Simulation summary

AsHf9W4 (space group P6_3/mmc, hexagonal) was studied in r²SCAN, where its states at Fermi level with spin-orbit coupling equals 0.56 per eV per atom.
AgAl4Au3Y2 (space group P-4m2, tetragonal) was studied in r²SCAN, where its states at Fermi level with spin-orbit coupling equals 0.41 per eV per atom.
Sc7C2Bi3 (space group Cmmm) was studied in r²SCAN, where its states at Fermi level with spin-orbit coupling equals 0.46 per eV per atom.
La2Pd3PtSn4 (space group P-4m2, tetragonal) was studied in r²SCAN, where its states at Fermi level with spin-orbit coupling equals 0.54 per eV per atom.
Within r²SCAN, Au8Sr3 (space group Immm, orthorhombic) is found to have a states at Fermi level with spin-orbit coupling of 0.30 per eV per atom.
Co4Ir (space group Imma) was studied in r²SCAN, where its states at Fermi level with spin-orbit coupling equals 0.68 per eV per atom and its cohesive energy with spin-orbit coupling equals 4.94 eV/atom.
Y5PtBi2 (space group Pnma) was studied in r²SCAN+rVV10, where its states at Fermi level with spin-orbit coupling equals 0.51 per eV per atom.
GeHNi2Pu (space group Cmcm, orthorhombic) was studied in r²SCAN, where its states at Fermi level with spin-orbit coupling equals 0.71 per eV per atom.
Within r²SCAN, AlAuCuZr (space group P6_3mc, hexagonal) is found to have a states at Fermi level with spin-orbit coupling of 0.45 per eV per atom.
Au2Mg3Pb (space group P4/mmm, tetragonal) was studied in r²SCAN, where its states at Fermi level with spin-orbit coupling equals 0.34 per eV per atom.
AuPt3Sc2Si4 (space group P-4m2, tetragonal) was studied in r²SCAN, where its states at Fermi level with spin-orbit coupling equals 0.37 per eV per atom.
CHfTi (space group Pmmn, orthorhombic) was studied in r²SCAN, where its states at Fermi level with spin-orbit coupling equals 0.56 per eV per atom and its cohesive energy with spin-orbit coupling equals 6.80 eV/atom.
CeGe2Ir2 (space group P4/nmm, tetragonal) was studied in r²SCAN, where its states at Fermi level with spin-orbit coupling equals 0.71 per eV per atom.
Ce3Rb3Se8Tl (space group R-3m, rhombohedral) was studied in r²SCAN+rVV10, where its states at Fermi level with spin-orbit coupling equals 1.09 per eV per atom.
HfMn2Te6Tl3 (space group C2/m, monoclinic) was studied in r²SCAN+rVV10, where its states at Fermi level with spin-orbit coupling equals 0.30 per eV per atom.
Within r²SCAN, HfK2S6Zr2 (space group C2/m, monoclinic) is found to have a states at Fermi level with spin-orbit coupling of 0.37 per eV per atom and a cohesive energy with spin-orbit coupling of 5.14 eV/atom.
Within r²SCAN, BiRh4Sc3 (space group R-3m, rhombohedral) is found to have a states at Fermi level with spin-orbit coupling of 0.42 per eV per atom.
Cr3FeTa2 (space group R-3m, rhombohedral) was studied in r²SCAN, where its states at Fermi level with spin-orbit coupling equals 0.67 per eV per atom and its cohesive energy with spin-orbit coupling equals 4.97 eV/atom.
Within r²SCAN, Ta3V (space group Cmcm, orthorhombic) is found to have a states at Fermi level with spin-orbit coupling of 1.03 per eV per atom and a cohesive energy with spin-orbit coupling of 6.78 eV/atom.
Within r²SCAN, Rh3Sn2Y (space group P6/mmm, hexagonal) is found to have a states at Fermi level with spin-orbit coupling of 0.38 per eV per atom.
Au7Sn (space group C2/m, monoclinic) was studied in r²SCAN, where its states at Fermi level with spin-orbit coupling equals 0.31 per eV per atom.
AuBr4Cu2 (space group P-42m, tetragonal) was studied in r²SCAN+rVV10, where its states at Fermi level with spin-orbit coupling equals 0.83 per eV per atom.
Within r²SCAN, Ca2IrRhSb2 (space group Ibam, orthorhombic) is found to have a states at Fermi level with spin-orbit coupling of 0.49 per eV per atom.
Pt3Rh4W2 (space group C2/m, monoclinic) was studied in r²SCAN, where its states at Fermi level with spin-orbit coupling equals 0.86 per eV per atom and its cohesive energy with spin-orbit coupling equals 5.95 eV/atom.